Computed values

formula; space group; theory; elastic shear modulus [GPa]; Young's modulus E [GPa]
La2TiO5; P21/c; PBEsol; 37; 99